Calculated properties

trigonal MgHf4TiCo5Sb5Te in P3m1, no. 156 by r²SCAN => volumetric mass density 9.02 g/cm³, cohesion energy 4.77 eV per atom
orthorhombic Ba3Ag in Pnma, no. 62 by r²SCAN => volumetric mass density 4.30 g/cm³, cohesion energy 2.38 eV per atom, total DOS at the Fermi energy 0.84 per eV per atom
trigonal GaGe in P-3m1, no. 164 by r²SCAN => volumetric mass density 4.99 g/cm³, formation energy ΔEcp relative to the most competing phases 193 meV atom⁻¹, cohesion energy 3.16 eV per atom, total DOS at the Fermi energy 0.25 per eV per atom
trigonal CaYCu2Sn2 in P3m1, no. 156 by r²SCAN => volumetric mass density 6.14 g/cm³, formation energy ΔEcp relative to the most competing phases 22 meV atom⁻¹, cohesion energy 3.99 eV per atom, total DOS at the Fermi energy 0.34 per eV per atom
rhombohedral In6ReO12 in R-3, no. 148 by r²SCAN => volumetric mass density 7.57 g/cm³, formation energy ΔEcp relative to the most competing phases 42 meV atom⁻¹, cohesion energy 4.71 eV per atom
monoclinic Be2VN3 in Cc, no. 9 by r²SCAN => volumetric mass density 3.57 g/cm³, cohesion energy 5.52 eV per atom
Tl2NbI5 in P4/mmm by r²SCAN+rVV10 => volumetric mass density 5.55 g/cm³, formation energy ΔEcp relative to the most competing phases 151 meV atom⁻¹, cohesion energy 2.87 eV per atom
rhombohedral ThV(BO3)2 in R-3, no. 148 by r²SCAN+U => volumetric mass density 5.80 g/cm³, formation energy ΔEcp relative to the most competing phases 32 meV atom⁻¹
orthorhombic RbLi2I2Br in Imm2, no. 44 by r²SCAN+rVV10 => volumetric mass density 3.45 g/cm³, formation energy ΔEcp relative to the most competing phases 31 meV atom⁻¹
trigonal W2Re6B in P-3m1, no. 164 by r²SCAN => volumetric mass density 19.58 g/cm³, formation energy ΔEcp relative to the most competing phases 210 meV atom⁻¹, cohesion energy 7.30 eV per atom, total DOS at the Fermi energy 0.81 per eV per atom
Ta2S in P4/nmm by vdW-DF3-opt2 => volumetric mass density 13.00 g/cm³, formation energy ΔEcp relative to the most competing phases 38 meV atom⁻¹, total DOS at the Fermi energy 0.64 per eV per atom
ε1-copper germanide by r²SCAN => volumetric mass density 8.86 g/cm³, formation energy ΔEcp relative to the most competing phases 10 meV atom⁻¹, cohesion energy 3.88 eV per atom, total DOS at the Fermi energy 0.26 per eV per atom